Calculated properties

Sc3K3Se2STe3 [Cm, monoclinic] was studied in GGA-PBEsol, where its static εr equals 16.4.
LaSc3O6 (lanthanum scandium oxide) [R3, rhombohedral] was studied in GGA-PBEsol, where its static εr equals 23.7.
Ba4Sr2ZrO8 [I4/mmm] was studied in r²SCAN, where its static εr equals 35.6.
ScCl3 [Pm-3m] was studied in LDA, where its static εr equals 17.9.
Within r²SCAN, BiGaO2S [P4mm] is found to have a static εr of 28.6.
Within GGA-PBEsol, Ag3SF [R3, rhombohedral] (remark: doubtful) is found to have a static εr of 14.0.
MgZn3S4 [Pm] was studied in r²SCAN, where its static εr equals 8.0.
Within r²SCAN, ZnAgAsO4 [I-4, tetragonal] is found to have a static εr of 7.7.
Within GGA-PBEsol, Cs2LiTlCl6 (cesium lithium thallium chloride) [Fm-3m, cubic] (+1.5% equibiaxial strain in (001)) is found to have a static εr of 20.5.
Within GGA-PBEsol, Al2CO [I-42d, tetragonal] is found to have a static εr of 11.5.
Within r²SCAN, Ca3AlGa2Si2NbO14 [C2] (+1% uniaxial strain along [100]) is found to have a static εr of 20.2.
Within r²SCAN, Mg5S4Te [I-4m2, tetragonal] is found to have a static εr of 6.7.